DFT results

## gaseous Rh(acac)(cod), acac: acetylacetonate, cod: 1,5-cyclooctadiene
PBE0-D3(BJ) results
bond length between the central Rh atom and the ligand O atom: 2.04 Å
shortest Rh–C(ligand) distance from the central Rh: 2.087 Å
d<sub>max</sub>(Rh-C), central Rh to ligand C: 2.103 Å
IAO charge on the central Rh: 0.67 e
Bader partial charge on the central rhodium atom: 0.69 e

## gaseous RhOI2⁻, triplet, anion of: diiodooxorhodium
ωB97X-D3(BJ) results
d(Rh–O): 1.676 Å
rhodium–iodine distance (centre to ligand): 2.613 Å
∠I–Rh–I: 146 °
angle subtended at Rh by I and O: 107 °

## gas-phase ligand exchange Rh(hfac)(CO)2 + AlH3 → RhH(CO)2 + AlH2(hfac), hfac: hexafluoroacetylacetonate
ωB97X-D3(BJ) results
Rh–O interatomic distance for the bond that reacts in the first reactant: 2.05 Å
Mayer bond order of the reacting Rh-O bond in the first reactant: 0.74
Rh Hirshfeld charge (first reactant): 0.25 e
reacting Al-H bond distance in reactant 2: 1.59 Å
Al–H Mayer bond order in the second reactant (reacting bond): 0.95
Hirshfeld charge of the aluminum atom in the second reactant: 0.49 e

## gas-phase protolysis Rh(Me-amd)(CO)2 + CH3OH → Rh(CH3O)(CO)2 + HMe-amd, HMe-amd: N,N'-dimethylacetamidine, Me-amd: N,N'-dimethylacetamidinate
ωB97X-D3(BJ) results
Rh–O internuclear separation for the new bond in the first-listed product: 1.88 Å
Rh-O Mayer BO (bond formed, product 1): 0.69
Hirshfeld charge q(Rh) in the first product: 0.31 e
distance between the newly bonded H and N atoms in the second product: 1.00 Å
H–N Mayer bond order in the second product (new bond): 0.97

## transition state of the gas-phase ligand exchange Rh(acac)(cod) + BH3 → RhH(cod) + BH2OC(CH3)(CHC(CH3)(O)), singlet path, step 2 of 2; acac: acetylacetonate, cod: 1,5-cyclooctadiene
ωB97X-D3(BJ) results
distance between the Rh and O atoms whose bond is broken in the reaction: 2.42 Å
Mayer bond index of the Rh-O bond that the reaction cleaves: 0.12
distance between the B and H atoms whose bond is broken in the reaction: 1.36 Å
Mayer bond index of the B-H bond that the reaction cleaves: 0.65
d(Rh–H) for the bond formed by the reaction: 1.71 Å
Mayer bond order for the rhodium–hydrogen bond established in the course of the reaction: 0.32

## gas-phase protolysis Rh(acac)(cod) + CH3OH → Rh(CH3O)(cod) + Hacac, Hacac: acetylacetone (enol), acac: acetylacetonate, cod: 1,5-cyclooctadiene
ωB97X-D3(BJ) results
Rh–O internuclear separation for the new bond in the first-listed product: 1.97 Å
Rh-O Mayer BO (bond formed, product 1): 0.61
Hirshfeld charge q(Rh) in the first product: 0.34 e
distance between the newly bonded H and O atoms in the second product: 1.01 Å
H–O Mayer bond order in the second product (new bond): 0.86

## gaseous Rh(acac)(cod)⁻, doublet, anion of: (acetylacetonato)(1,5-cyclooctadiene)rhodium
ωB97X-D3(BJ) results
remark: the ion is at best metastable
rhodium–oxygen distance (centre to ligand): 2.221 Å
length of the shortest bond between central Rh and ligand C: 2.051 Å
maximum centre-to-ligand Rh–C distance: 2.137 Å
∠O–Rh–O: 86 °
O-Rh-cod angle: 137 degrees

## gas-phase silylation Rh(acac)3 + SiH4 → Rh(SiH3)(acac)2 + Hacac, Hacac: acetylacetone (enol), acac: acetylacetonate
ωB97X-D3(BJ) results
Rh–O interatomic distance for the bond that reacts in the first reactant: 2.00 Å
Mayer bond order of the reacting Rh-O bond in the first reactant: 1.11
Rh Hirshfeld charge (first reactant): 0.56 e
reacting H-Si bond distance in reactant 2: 1.48 Å
H–Si Mayer bond order in the second reactant (reacting bond): 0.96

## gaseous Rh(O2CH)⁺, doublet, cation of: (formato)rhodium
ωB97X-D3(BJ) results
rhodium–oxygen distance (centre to ligand): 1.973 Å
∠O–Rh–O: 65 °

## gaseous Rh(thd)⁻, doublet, anion of: (2,2,6,6-tetramethyl-3,5-heptanedionato)rhodium
ωB97X-D3(BJ) results
remark: a ground state's spin is unsure
rhodium–oxygen distance (centre to ligand): 2.164 Å
∠O–Rh–O: 90 °

## gaseous Rh(thd)⁺, doublet, cation of: (2,2,6,6-tetramethyl-3,5-heptanedionato)rhodium
ωB97X-D3(BJ) results
rhodium–oxygen distance (centre to ligand): 1.903 Å
∠O–Rh–O: 98 °